First-principles data

Calculations on BaGaPO (P3m1) with TASK (remark: doubtful) yield an effective mass of electrons of 0.30 m₀.
Calculations on the lutetium ruthenium boride LuRu$_3$B (Pm$\bar{3}$m) with LDA yield a volume per atom of 14 Å^3/atom.
Calculations on ZrCo$_2$BSi (I4mm) with HSE yield an electronic DOS in a window of about ±0.2 eV centered on the Fermi energy of 0.301 states/eV per atom, a Hill shear modulus of 154.9 GPa, a modulus of elasticity (Hill average) of 378.0 GPa, a C11 of 410.0 GPa, a C12 of 147.4 GPa and a C13 of 142.1 GPa.
Calculations on the copper oxide Cu$_3$O (P6$_3$22) with LDA yield an E$_f$ of -0.2 eV per atom.